Calculated properties

| Formula | Space group | System | Method | Remark | Isotropic principal value of the elastic dipole (positive if it expands the crystal) [eV] |
|---|---|---|---|---|---|
| Al | Fm-3m | In on Al's site | PBEsol | this method missed its lab check | 4.8 |